Cd3Zn3Se5Te (Cm), Al substituting for Cd (site 2 of 3), 1 in 9 by BEEF-vdW (remark: doubtful: it includes the strain energy of another functional's geometry) => energy of substitution 0.3 eV